Compound, System, Theory, Remark, "Solute trapping energy relative to an interstitial site in bulk Mo, negative if trapped [eV]"
bcc Mo Σ3 (111)[1-10] symmetric tilt grain boundary containing N solute, "most stable interstitial site, one solute atom per 0.69 nm²", r2SCAN meta-GGA, this method missed its lab check, -2.46